First-principles data

Calculations on the transition state for diffusion of N into the Si-terminated tetragonal MoSi2(112) surface (the most weakly bound atom of an adsorbed layer of 4.8 N atoms/nm² (4 per cell), with the others left on the surface, between its most stable site up to 2.15 Å deep and that 2.15 to 4.3 Å deep) with rev-vdW-DF2 yield a largest displacement of a host atom (in the cell, from all its N atoms together) of 0.42 Å and a strain energy of the host lattice (in the cell, from all its N atoms together) of 1.77 eV.

Calculations on atomic Cl on the Si-terminated C54-TiSi2(111) surface (axes a < b < c, 1.5 Cl atoms/nm², most stable site) with rev-vdW-DF2 (remark: the clean surface is partly reconstructed) yield a largest displacement of a host atom of 0.12 Å and a strain energy of the host lattice of 0.09 eV.

With rev-vdW-DF2, we obtain for interstitial Cl in the subsurface of Al-terminated RuAl(100) (most stable subsurface site within 2.15 Å of the surface, 1.4 Cl per nm²) (remark: a host atom moved far off its site) a largest displacement of a host atom of 1.46 Å and a strain energy of the host lattice of 3.63 eV.

Calculations on the nitrogen atom adsorbed on the (110) surface of tungsten (5.3 N/nm² adlayer (3 per cell), weakest-bound atom in its most stable position, in the presence of the other adatoms) with rev-vdW-DF2 yield a largest displacement of a host atom (in the cell, from all its N atoms together) of 0.19 Å and a strain energy of the host lattice (in the cell, from all its N atoms together) of 0.54 eV.

With rev-vdW-DF2, we obtain for interstitial H in the subsurface of Si-terminated IrSi(011) (axes b < a < c, 1.3 H atoms/nm², most stable site 2.15 to 4.3 Å deep) a largest displacement of a host atom of 0.26 Å and a strain energy of the host lattice of 0.17 eV.

Calculations on subsurface H_i beneath Al/Ir-terminated IrAl(110) (least strongly bound atom of the H adlayer (9.8 nm⁻², 5 per cell), lowest-energy site at a depth of up to 2.15 Å, other adatoms remaining on the surface) with rev-vdW-DF2 yield a largest displacement of a host atom (in the cell, from all its H atoms together) of 0.25 Å and a strain energy of the host lattice (in the cell, from all its H atoms together) of 0.44 eV.

Calculations on the saddle-point configuration for an inward N hop at the Ir(111) surface (the most weakly bound atom of an adsorbed layer of 5.2 N atoms/nm² (3 per cell), with the others left on the surface, between its most stable site up to 2.15 Å deep and that 2.15 to 4.3 Å deep) with rev-vdW-DF2 yield a largest displacement of a host atom (in the cell, from all its N atoms together) of 0.32 Å and a strain energy of the host lattice (in the cell, from all its N atoms together) of 2.76 eV.

Calculations on subsurface interstitial H under the ferromagnetic Co(0001) surface (most stable subsurface site within 2.15 Å of the surface, 2.1 H per nm²) with rev-vdW-DF2 yield a largest displacement of a host atom of 0.06 Å and a strain energy of the host lattice of 0.09 eV.

With rev-vdW-DF2, we obtain for subsurface N_i beneath Al/Sc-terminated Al3Sc(111) (most stable subsurface site within 2.15 Å of the surface, 1.1 N per nm²) a largest displacement of a host atom of 0.12 Å and a strain energy of the host lattice of 0.11 eV.

With rev-vdW-DF2, we obtain for interstitial Cl in the subsurface of Si-terminated NiSi2(111) (most stable subsurface site within 2.58 Å of the surface, 2.0 Cl per nm²) (remark: a host atom moved far off its site; metastable, as a structure with a displaced host atom lies over 1 eV lower) a largest displacement of a host atom of 1.29 Å and a strain energy of the host lattice of 3.64 eV.

With rev-vdW-DF2, we obtain for the transition state for diffusion of O into the Si-terminated tetragonal WSi2(112) surface (O areal density 1.2 nm⁻², path endpoints: lowest-energy subsurface sites ≤ 2.15 Å and 2.15–4.3 Å deep) a largest displacement of a host atom of 0.66 Å and a strain energy of the host lattice of 1.64 eV.

Calculations on O* on Al-terminated Al3Ta(110) (4.3 O/nm² adlayer (3 per cell), weakest-bound atom in its most stable position, in the presence of the other adatoms) with rev-vdW-DF2 yield a largest displacement of a host atom (in the cell, from all its O atoms together) of 0.25 Å and a strain energy of the host lattice (in the cell, from all its O atoms together) of 0.61 eV.

Calculations on the TS for inward diffusion of H at Si-terminated Mo3Si(110) (H areal density 1.5 nm⁻², path endpoints: lowest-energy subsurface sites ≤ 2.15 Å and 2.15–4.3 Å deep) with rev-vdW-DF2 yield a largest displacement of a host atom of 0.22 Å and a strain energy of the host lattice of 0.32 eV.

Calculations on subsurface Cl_i beneath Al/Rh-terminated RhAl(110) (Cl coverage of 1.3 atoms/nm², most favorable site 2.15 to 4.3 Å beneath the surface) with rev-vdW-DF2 yield a largest displacement of a host atom of 0.81 Å and a strain energy of the host lattice of 4.55 eV.

With rev-vdW-DF2, we obtain for subsurface C_i beneath Al/Ni-terminated NiAl(110) (most stable subsurface site within 2.15 Å of the surface, 1.4 C per nm²) a largest displacement of a host atom of 0.77 Å and a strain energy of the host lattice of 1.11 eV.

With rev-vdW-DF2, we obtain for interstitial nitrogen just below the platinum (111) surface (2 N adatoms per cell (4.2 nm⁻²), the most weakly bound one moved to its preferred site between 2.15 and 4.3 Å deep while the rest remain adsorbed) a largest displacement of a host atom (in the cell, from all its N atoms together) of 0.28 Å and a strain energy of the host lattice (in the cell, from all its N atoms together) of 1.40 eV.

With rev-vdW-DF2, we obtain for the transition state for diffusion of H into the Al(111) surface (2.0 H atoms/nm², between its most stable site on the surface and that up to 2.15 Å deep) a largest displacement of a host atom of 0.17 Å and a strain energy of the host lattice of 0.09 eV.

With rev-vdW-DF2, we obtain for S at a subsurface interstitial site of Al-terminated θ-CuAl2(001) (S coverage of 1.4 atoms/nm², most favorable site 2.15 to 5 Å beneath the surface) a largest displacement of a host atom of 0.81 Å and a strain energy of the host lattice of 1.73 eV.

With rev-vdW-DF2, we obtain for S* on Si-terminated CoSi2(111) (lowest-energy site at a coverage of 2.0 S/nm²) a largest displacement of a host atom of 0.18 Å and a strain energy of the host lattice of 0.21 eV.

Calculations on atomic P on the stepped Mo(321) surface (lowest-energy site at a coverage of 1.8 P/nm²) with rev-vdW-DF2 yield a largest displacement of a host atom of 0.11 Å and a strain energy of the host lattice of 0.16 eV.

With rev-vdW-DF2, we obtain for interstitial boron just below the copper (111) surface (B coverage of 2.0 atoms/nm², most favorable site 2.15 to 4.3 Å beneath the surface) a largest displacement of a host atom of 0.22 Å and a strain energy of the host lattice of 0.60 eV.

Calculations on subsurface N_i beneath Ni/Si-terminated NiSi(111) (axes b < a < c, 1.3 N atoms/nm², most stable site up to 2.15 Å deep) with rev-vdW-DF2 yield a largest displacement of a host atom of 0.85 Å and a strain energy of the host lattice of 1.79 eV.

Calculations on the saddle-point configuration for an inward H hop at the Ru(0001) surface (θ_H = 10.5 nm⁻² (6 atoms/cell), least-bound adatom between its lowest on-surface minimum and its lowest subsurface minimum at depth ≤ 2.15 Å, rest of the adlayer still adsorbed) with rev-vdW-DF2 (remark: the saddle leads to a state with another adatom moved) yield a largest displacement of a host atom (in the cell, from all its H atoms together) of 0.12 Å and a strain energy of the host lattice (in the cell, from all its H atoms together) of 0.29 eV.

With rev-vdW-DF2, we obtain for the transition state for diffusion of O into the Rh(111) surface (1.8 O atoms/nm², between its most stable site on the surface and that up to 2.15 Å deep) a largest displacement of a host atom of 0.98 Å and a strain energy of the host lattice of 1.78 eV.

With rev-vdW-DF2, we obtain for the transition state for diffusion of O into the Pd(111) surface (1.7 O atoms/nm², between its most stable site up to 2.15 Å deep and that 2.15 to 4.3 Å deep) a largest displacement of a host atom of 0.30 Å and a strain energy of the host lattice of 1.27 eV.

With rev-vdW-DF2, we obtain for O* on Si-terminated NbSi2(10-12) (lowest-energy site at a coverage of 1.0 O/nm²) a largest displacement of a host atom of 0.76 Å and a strain energy of the host lattice of 0.47 eV.

With rev-vdW-DF2, we obtain for N* on Si-terminated TaSi2(10-12) (lowest-energy site at a coverage of 1.0 N/nm²) a largest displacement of a host atom of 0.73 Å and a strain energy of the host lattice of 0.57 eV.

With rev-vdW-DF2, we obtain for subsurface interstitial B under the Co/Si-terminated CoSi(100) surface (1.3 B atoms/nm², most stable site up to 2.15 Å deep) (remark: a host atom moved far off its site; metastable, as a structure with a displaced host atom lies lower) a largest displacement of a host atom of 1.32 Å and a strain energy of the host lattice of 2.32 eV.